formula & space group & system & theory & result \\
\hline
Cs$_{8}$Li$_{4}$Ga$_{3}$AlAs$_{8}$(100) & C2 & - & HSE06, as a correction to r2SCAN+rVV10 & IP_HSE06 1.57 eV; HSE06 electron affinity of the most stable surface -0.24 eV \\
CsZn4Ga5Te3Se3S6 & P1 & (1-10) surface & r2SCAN+rVV10 & E$_{surf}$ 0.52 J/m^2 \\
Y4Ga2O9 & P21/c & - & HSE06 & theoretical electronic band gap 5.22 eV \\
NiP(510) & Cmc2$_{1}$ & no spin & r2SCAN & E$_{surf}$ 1.22 J/m^2 \\
Cs9Rb10In(N3)20 & P1 & - & r2SCAN+rVV10 & volume per atom 19.2 A^3/atom \\
PbCd$_{2}$S$_{3}$ & Pmn2$_{1}$ & - & HSE06 & theoretical electronic band gap 2.10 eV \\
SiAs$_{4}$Te$_{7}$ & P$\bar{3}$m1 & - & r2SCAN+rVV10 & net magnetic moment μ 0.00 μB per atom \\
Zn15Hf16RuO48 & R3 & - & HSE06 & theoretical electronic band gap E$_{g}$ with SOC included 3.30 eV; volumetric mass density 8.43 g/cc; formation energy ΔE$_{cp}$ relative to the most competing phases 80 meV per atom \\
Ba4CeMn3(PO4)8 & C2/m & (20-3) surface & r2SCAN & E$_{surf}$ 0.72 J/m^2 \\
LiSiB & Pnma & - & r2SCAN & net magnetic moment μ 0.00 μB per atom \\
HfTa$_{2}$Co$_{2}$CuInSn$_{2}$ & P3m1 & - & r2SCAN & shear elastic modulus 86 GPa \\
Co$_{2}$WAl & Fm$\bar{3}$m & elements: metals & r2SCAN & formation energy E$_{f}$ of the most favorable swap defect between two different elements -0.27 eV \\